First-principles data

With r²SCAN, we obtain for BiLa2O5 in C2, #5 a ΔE_hull of 109 meV per atom, an energy of cohesion of 5.74 eV per atom, a theoretical density of 6.95 g/cm^3 and a SOC-corrected formation energy of -2.644 eV per atom.